Simulation summary

Formula & Case & Functional & Remark & Result \\
\hline
an O vacancy with added N near the interface of amorphous Al2O3 on amorphous InGaZnO4 & 0.2 Å into the amorphous InGaZnO4 from interface 1 & DFT-HSE06 & one site in one model; this method missed its lab check & A$_{iso}$(14N) of the atom with the highest spin population, q = +4 41.5 MHz \\
Ga vacancy near the interface of Al2O3 on GaN(0001) & interface 2: N-polar GaN(000-1) against Al$_2$O$_3$, site 1.6 Å into GaN with 4 N neighbours & DFT-HSE06 & one site in one model; this method missed its lab check & A$_{iso}$(14N) of the atom with the highest spin population, q = -2 33.9 MHz \\